At the HISS level, missing O atom near the interface of amorphous HfO₂ with amorphous In₃GaZn₂O₈ (0.7 Å from interface 2 in a-In₃GaZn₂O₈, coordinated by 1 Hf and 3 In) (remark: one site in one model; shallow levels aren't counted; a lower structure may be missing) shows a most stable defect charge state with the Fermi energy at the amorphous In₃GaZn₂O₈ valence-band edge of 2 e and a stable charge state with the Fermi level at the conduction band minimum of a-In₃GaZn₂O₈ of 0.00 e.
At the rev-vdW-DF2//r2SCAN+rVV10 level, the reaction O-HfCl3* + OH → O-HfCl2(OH)* + Cl (ligand's substitution by a radical; following O-H* + HfCl4 → O-HfCl3* + HCl; the grafted Hf is bonded to one O and one OH of the surface) on hydroxylated (101) surface of α-cristobalite SiO₂, 4.9 OH nm⁻², all single silanols (surface supercell of 1.63 nm²) (remark: not checked against measurements; a lower path may exist; the saddle may be that of another motion) shows a ΔE‡ measured from the infinitely separated reactants of -0.98 eV and a ΔE‡_rev (adsorbed products) of 0.01 eV.